{"compound": "GeNb2O6", "space_group": "C2/c", "method": "an independent-particle absorption spectrum (r²SCAN, shifted to G0W0's gap)", "theoretical offset of the absorption edge above Eg [eV]": 0.06, "Δn at 589 nm": 0.231, "refractive index at 589 nm": 2.43}
{"compound": "BaCu2Te2", "space_group": "Pnma", "method": "r²SCAN+rVV10", "magnetization M [μB/atom]": 0.00}
{"compound": "Sr8Cu3In4N5", "space_group": "Immm", "method": "DFT-r2SCAN", "E_f [eV per atom]": -0.63}
{"compound": "Sr3CaHf4O12", "space_group": "Pm", "method": "Boltzmann equation in r²SCAN", "Wigner coherence term as a fraction of the total lattice thermal conductivity at 300 K (r2SCAN, Boltzmann transport) [%]": 15.62, "lattice thermal conductivity anisotropy ratio κ_max/κ_min at 300 K (BTE, r2SCAN)": 1.05, "300 K lattice thermal conductivity (LTC) in the lowest-κ direction from r2SCAN Boltzmann transport calculations [W m-1 K-1]": 3.81, "mean relative spectral width of the phonon modes at 300 K from Boltzmann transport theory at the r²SCAN level [%]": 2.70, "Tr(κL)/3 at 300 K from DFT (r2SCAN) and the Boltzmann transport equation [W m-1 K-1]": 3.88, "r2SCAN orientationally averaged lattice thermal conductivity κ_lat for 20 nm grains at 300 K [W m-1 K-1]": 2.16}
{"compound": "Cu2HgGeSe2S2", "space_group": "C2", "method": "DFT-r2SCAN", "λ (r2SCAN, 0.05 holes/atom)": 0.141, "ω_log (r2SCAN, 0.05 holes/atom) [meV]": 11.2, "anisotropic Tc at a doping of 0.05 holes per atom (r2SCAN) [K]": 0.0, "r2SCAN superconducting transition temperature at a doping of 0.05 holes per atom [K]": 0.0}
{"compound": "Zr6CuPb2", "space_group": "P-62m", "method": "Eliashberg theory (on r²SCAN's linear response, with PBEsol's spin-orbit correction)", "γ (r2SCAN, with SOC correction if any) [mJ/(mol K²)]": 26.21, "anisotropic Eliashberg Tc (r2SCAN, with any spin-orbit correction) [K]": 1.0, "dimensionless e-ph coupling constant": 0.50, "isotropic Eliashberg Tc [K]": 0.9, "clean-limit London penetration depth (r2SCAN, with any spin-orbit correction) [nm]": 82, "clean-limit coherence length [nm]": 310.2}
{"compound": "Ru5CuAl6", "space_group": "Immm", "method": "r²SCAN with the coupling to phonons", "γ (r2SCAN, with SOC correction if any) [mJ/(mol K²)]": 12.53}
{"compound": "Zn8Te7Se", "space_group": "P-42m", "method": "r²SCAN+rVV10", "E_f [eV per atom]": -0.56}